First-principles data

Hf5Rh (#12); GGA-PBEsol; density of states within about 0.2 eV of the Fermi level: 1.066 states/eV per atom